Calculated properties

At the HSE level, rhombohedral Fr3Zn2F8 [R-3m] shows a magnitude of the largest F magnetic moment within atomic spheres of 0.18 μ_B.

According to r²SCAN+rVV10, SrAg2SnSe4 [I222] has a conduction-band effective mass of 0.27 m₀.

At the HSE level, hexagonal BiSc3N2 [P63/mmc] shows a calculated E_gap with SO coupling of 0.00 eV.

At the r²SCAN level, tetragonal MnC4N6 [P42/mnm] shows a mean atoms-in-molecules (AIM) charge on Mn of 1.60 e, a mean atoms-in-molecules (AIM) charge on C of 1.78 e and a mean atoms-in-molecules (AIM) charge on N of -1.46 e.

According to r²SCAN+rVV10, CuBe2GaTe4 [I-42m] has a size of the Be NMR quadrupolar coupling C_Q of 0.079 MHz, a highest nuclear quadrupole resonance frequency of beryllium of 0.039 MHz, a gallium electric field gradient (V_zz) of -1.31 ×10²¹ V/m², an EFG asymmetry (Ga) of 0.00, a size of the Ga NMR quadrupolar coupling C_Q of 5.40 MHz and a highest nuclear quadrupole resonance frequency of gallium of 2.70 MHz.

According to r²SCAN+U shifted to the HSE06 gap, monoclinic Ti3GeO7 [P21/m] has an index of refraction at 589 nm for light polarized perpendicular to the ab-plane of 2.39, a n (E ∥ a, λ = 589 nm) of 2.45 and a RI at 589 nm (along b) of 2.46.

At the r²SCAN level, tetragonal Ta2NbFe3 [P4/mmm] shows a per-atom electron population of the occupied Ta(5d) states of 4.0, a centroid of the occupied Ta 5d PDOS (E_F = 0) of -2.81 eV, a per-atom electron population of the occupied Nb(4d) states of 4.3, a centroid of the occupied Nb 4d PDOS (E_F = 0) of -2.58 eV, a per-atom electron population of the occupied Fe(3d) states of 6.8 and a centroid of the occupied Fe 3d PDOS (E_F = 0) of -2.17 eV.

According to r²SCAN, hexagonal Nb2Co4P3 [P-62m] has a magnetisation μ_0M of 0.27 T and a spin polarization at the Fermi level of 96 %.

According to r²SCAN, La2Ga2Si [C2/m] has a formation energy from the elements of -0.8 eV per atom.

At the r²SCAN level, monoclinic Sr5AuP [P21/m] shows a total spin magnetic moment with spin-orbit coupling of 0.36 μB per formula unit.

At the r²SCAN level, hexagonal BaH2 shows an effective mass of holes in the a–b plane of 0.29 m₀ and a hole effective mass along c of 3.9 m₀.

According to r²SCAN, orthorhombic Zr3TaSi2 [Fmm2] has a shear elastic modulus of 110 GPa, a Young's modulus (Y) of 266 GPa, a ν of 0.21, a crystallographic density D_x of 7.70 g/cm3, a bulk modulus (K) of 152 GPa and an A_U of 0.13.

At the r²SCAN level, CaPtCu [Imma] shows a ρλ product along the least favorable axis of 22.0 ×10⁻¹⁶ Ω m².

According to r²SCAN+U, tetragonal CuNiRhF6 [P42nm] has a hole effective density of states (Nv) at 300 K of 8.9e+20 cm^-3, a valence-band separation E_v1 − E_v2 within the VBM spin channel of 0.00 eV and an absolute energy difference between the majority- and minority-spin VBMs of 0.66 eV.

At the r²SCAN+rVV10 level, monoclinic Rb2BiPuTe4 [P2/m] shows an average volume of rubidium atoms by Bader partitioning of 30.1 Å3, an average volume of bismuth atoms by Bader partitioning of 27.0 Å3, an average volume of plutonium atoms by Bader partitioning of 23.7 Å3 and an average volume of tellurium atoms by Bader partitioning of 49.3 Å3.

According to r²SCAN, orthorhombic Ba2SrIn3 [Cmmm] has an unscreened Drude plasma energy of 3.94 eV, a lowest of the three principal unscreened plasma energies of 3.07 eV, a lowest volume plasmon energy E_p of 9.38 eV, a localised surface plasmon Q factor (−ε_1/ε_2) for 633 nm light of 0.38, a solar absorptivity of the opaque material of 37 % and a visible light transmittance of a 10 nm film of 31 %.

According to r²SCAN, hexagonal Sr7Au3 [P63mc] has a DOS at the Fermi level (SOC included) of 0.73 per eV per atom.

At the HSE level, monoclinic C2H14N2O16P4Sc2 [P2/c] shows a calculated bandgap of 7.2 eV.

According to r²SCAN+rVV10, monoclinic AsTeSe4 [C2/m] has an Im ε_inter at ħω = 0.5 eV of 3.9, an Im ε_inter at ħω = 0.75 eV of 1.9, an Im ε_inter at ħω = 1 eV of 6.1, an Im ε_inter at ħω = 1.25 eV of 4.8, an Im ε_inter at ħω = 1.5 eV of 2.8 and an Im ε_inter at ħω = 2 eV of 11.

At the r²SCAN level, monoclinic Ca3AgGe3 [C2/m] shows a calculated bandgap of 0.0 eV.

According to r²SCAN, Pt2AgGa [P4/mmm] has a compression modulus of 177 GPa.

At the HSE level, RbOH·3H2O [P21/c] shows a calculated smallest direct gap of 6.43 eV and a calculated E_gap with SO coupling of 6.43 eV.

At the r²SCAN level, rhombohedral CuAl2Cr3Se8 [R3m] shows a mean local plus induced spin moment per Cr atom of 3 μ_B.

At the r²SCAN level, tetragonal CaY2Ag3 [P4/mmm] shows a small-sphere absorption in water over the 400–700 nm range of 38 μm²/μm³ and a small-sphere absorption in water over the 700–1350 nm range of 6.4 μm²/μm³.

According to r²SCAN+rVV10, monoclinic AgSnSi2Te6 [C2/c] has a mean atoms-in-molecules (AIM) charge on Ag of 0.20 e, a mean atoms-in-molecules (AIM) charge on Sn of 0.76 e, a mean atoms-in-molecules (AIM) charge on Si of 0.83 e and a mean atoms-in-molecules (AIM) charge on Te of -0.44 e.

At the r²SCAN level, orthorhombic ordered Ba0.5Sr0.5PdAl2 [Amm2] (remark: metallic, and in good metals electrons carry most of the heat) shows an electronic thermal conductivity from the Wiedemann–Franz law at 300 K of 27 W m⁻¹ K⁻¹, a bulk-to-shear modulus ratio of 1.78, a speed of sound (longitudinal) of 4.51 km/s, a shear sound velocity of 2.55 km/s, a Debye-averaged speed of sound of 2.84 km/s, a Debye temp. of 295 K and a minimum lattice thermal conductivity κ_min of 0.65 W m⁻¹ K⁻¹.

According to HSE, orthorhombic K6Pd3Br4Cl8 [Amm2] has a calculated smallest direct gap of 2.54 eV and a calculated E_gap with SO coupling of 2.50 eV.

At the r²SCAN level, tetragonal YTa2Si2 [I4/mmm] shows an unscreened Drude plasma energy of 4.14 eV, a lowest of the three principal unscreened plasma energies of 2.68 eV, a lowest volume plasmon energy E_p of 18.37 eV, a solar absorptivity of the opaque material of 47 %, a visible light transmittance of a 10 nm film of 22 % and a hyperbolic bandwidth of 0.00 eV.

At the r²SCAN+rVV10 level, orthorhombic Y4SnS2 [Cmcm] shows a CIELAB lightness L* of 69, a CIELAB a* of 2, a b* (CIELAB color) of 0.00 and a chroma C* of 2.

At the r²SCAN+rVV10 level, monoclinic Ag2CdGeTeSe3 [Cm] shows a C11 of 74.5 GPa, a C12 of 30.3 GPa, a C13 of 42.8 GPa, a C22 of 67.5 GPa, a C23 of 40.3 GPa and a C33 of 58.3 GPa.

At the r²SCAN level, monoclinic GaSbO3 [Cc] shows a NN Ga–O separation of 1.83 angstrom and a NN Sb–O separation of 2.00 angstrom.

According to r²SCAN, Y2Pt [C2/m] has a calculated E_gap with SO coupling of 0.00 eV.